{"formula": "rhombohedral Zr2Ti2NbN5", "sg": "R3m", "case": "neutral antisite niobium on the zirconium sublattice (Nb_Zr) (site 1 of 2), periodic cell with 40 atoms", "xc": "DFT-r2SCAN", "remark": "doubtful: the cells may differ in a second way, such as a distortion that only some of them made, so their differences needn't come from the stated change", "largest shift of a host atom [Å]": 0.143}
{"formula": "tetragonal LaIr2GaGe", "sg": "P4/nmm", "case": "neutral gallium self-interstitial (Ga_i), periodic cell with 30 atoms", "xc": "DFT-r2SCAN", "largest shift of a host atom [Å]": 1.090}
{"formula": "trigonal Nb3Mo3Al2C4", "sg": "P3m1", "case": "neutral aluminum self-interstitial (Al_i), periodic cell with 48 atoms", "xc": "DFT-r2SCAN", "largest shift of a host atom [Å]": 0.882}
{"formula": "trigonal ordered Na0.5Li0.5NbSe2", "sg": "P-3m1", "case": "neutral niobium self-interstitial (Nb_i), periodic cell with 32 atoms", "xc": "DFT-r2SCAN", "largest shift of a host atom [Å]": 2.289}